1. AgNbO₃ (silver niobate) in Pmc2₁: DFT-r2SCAN high-frequency dielectric constant 6.03, lowest optical phonon frequency ω_opt(Γ) 64 cm⁻¹, maximum zone-center phonon frequency with LO-TO splitting 858 cm⁻¹, mean infrared-active phonon frequency 135 cm⁻¹
2. Mg₃WO₆ in R3: r2SCAN+rVV10 volumetric mass density 5.62 g/cm3, formation energy ΔE_cp relative to the most competing phases 22 meV per atom, E_coh 5.90 eV atom⁻¹
3. KAgCd₄As₂ in R3̄m: DFT-PBE volumetric mass density 5.68 g/cm3, formation energy ΔE_cp relative to the most competing phases 29 meV per atom, E_coh 1.74 eV atom⁻¹, DOS at the Fermi level 0.12 per eV per atom
4. Ta4NiGe in I422: DFT-PBEsol ρ_ph(300 K) along the most conductive axis 64.87 μΩ·cm, ρ_max/ρ_min over crystal directions 1.66, ρ(300 K) for 8 nm × 8 nm wire 83.0 μΩ·cm